Compound	Space group	System	Method	Surface energy per unit area [J/m2]
Au5Ag4Zn4	I4/m	(110) surface, 7.1 Å film	r²SCAN	1.07
F2TlV	R-3m	(11-20) surface, slab thickness = 8.2 Å	r²SCAN	0.66